HSE06 on r2SCAN geometries predicts that a Ga atom (bonded to 4 O; 3.68 Å from the defect) at an O vacancy holding one H (charge +1; as H on metal; the missing O was bonded to 3 In and 1 Ga; nearest metals In at 1.9 Å, In at 2.5 Å, In at 2.6 Å, Ga at 2.7 Å and Zn at 3.0 Å) in amorphous In-Ga-Zn-O (In:Ga:Zn = 1:2:1) (remark: such values missed their lab check; a learned potential made the glass; includes a lasting rearrangement of the glass) has a quadrupole coupling C_Q of ⁷¹Ga of 18.3 MHz.

r2SCAN+rVV10 gives the reaction [C4H12NSi]* + Ru(tmm)(CO)3 → [C4H12NSi]Ru(tmm)(CO)2* + CO (Ru(tmm)(CO)3 = tricarbonyl(trimethylenemethane)ruthenium) at a full inhibitor layer of bis(dimethylamino)dimethylsilane (bound by SiMe2(NMe2)2 + H* → SiC4H12N* + C2H7N; 1.9 per nm²), less one molecule per cell, on disordered RuO2 layer on Ru(0001), with 3.8 OH per nm² (a model of ruthenium's native oxide) (1.57 nm² cell) (remark: not checked against measurements; one patch of a glass that a learned potential made; the separated products may be too high) a reaction energy (from the separated reactants to the separated products) of 1.03 eV.

r2SCAN meta-GGA predicts that an In atom (bonded to 4 O; to 5 O without the defect; 2.13 Å from the defect) at an O vacancy (charge +2; the missing O was bonded to 2 In and 1 Ga; nearest metals In at 2.1 Å, In at 2.2 Å, Ga at 2.2 Å, In at 3.2 Å and In at 3.9 Å) in amorphous In-Ga-Zn-O (In:Ga:Zn = 4:1:1) (remark: such values missed their lab check, which had only other elements; a learned potential made the glass) has a quadrupole coupling C_Q of ¹¹⁵In of 297 MHz and a field-gradient asymmetry η of 0.60.

r2SCAN+rVV10 on rescaled r2SCAN geometries predicts that the V_Si–H complex in Ni2Si (space group Pnma, no. 62) (H coordination: 5 Ni, incl. E_f(V_Si) vs. elemental Si, H source: H2 gas) (remark: not checked against measurements) has a solution energy (without zero-point energy) of 1.96 eV and a solution energy (with zero-point energy from r2SCAN) of 1.96 eV.

ωB97M-V//ωB97X-D3(BJ) gives the gas-phase dissociative ionization e⁻ + PdO(OH) → PdO + OH⁺ + 2 e⁻ (remark: not checked against measurements) a thermochemical threshold energy at 0 K of 15.50 eV.

DFT (PBEsol) gives the rutile polymorph of GeO2 (stress-free, space group P42/mnm, the ideal rutile cell's axes a ≤ b) a lattice constant a of 4.427 Å, a lattice constant b of 4.427 Å, a lattice constant c of 2.883 Å and a volume per formula unit of 28.25 Å³.

r2SCAN+rVV10 gives N* on clean β-Si3N4(0001) (areal density of adsorbates: 0.67 nm⁻²) (remark: the surface is metastable, as it has a lower form) a shortest bond from adsorbate N to surface Si of 1.91 Å and a shortest bond from adsorbate N to surface N of 1.27 Å.

scalar-relativistic r2SCAN gives the boron–silicon neutral-atom pair in isolation (lowest state identified, negative values mean the silicon end is negative) a dipole moment (1.3 Å apart) of 0.26 D, a dipole moment (1.4 Å apart) of 0.29 D, a dipole moment (1.5 Å apart) of 0.01 D and a dipole moment (1.6 Å apart) of 0.10 D.